Calculated properties

Crystal; System; Method; Remark; Log10 of the uptake rate on W(110) over that on Si3N4 (150 °C); Log10 of the uptake rate on W(110) over that on Si3N4 (250 °C); Log10 of the uptake rate on W(110) over that on Si3N4 (350 °C)
W(110) (bare) against a-Si3N4 terminated by NH2 at 4.3 per nm² and NH at 4.3 per nm²; "initial uptake of HfCl4 after the inhibitor (dimethylamino)trimethylsilane (100 Pa; a full layer wherever it stays), precursor at 10 Pa"; transition-state theory on rev-vdW-DF2//r2SCAN+rVV10 (no better than guessing on published processes); "this method missed its lab check on sticking probabilities; first steps on ideal surfaces, not a film's selectivity; one patch of a glass that a learned potential made; the slab has a lower form; this approach missed its lab check on selectivity; uptake on Si3N4 may be too high; uptake on W(110) is rough"; -7.6; -7.0; -7.2